BaSr3Zn4Sn19 in R3, No. 146 by r2SCAN+rVV10 => formation enthalpy -0.25 eV/atom
La3Sc2Al3O12 in Ia-3d, No. 230 by r²SCAN => formation enthalpy -3.65 eV/atom